{"formula": "NaNiF3", "sg": "Pnma", "xc": "PBE+U", "net magnetic moment μ [μB per atom]": 0.00, "lab value": "NaNiF3 (phase not stated): saturation moment per atom 0.0118 μB (in a saturating field, 77 K, weak ferromagnetic moment of canted antiferromagnet)"}
{"formula": "ordered Hf0.5Zr0.5MoO4", "sg": "C222", "xc": "HSEsol", "net magnetic moment μ [μB per atom]": 0.33}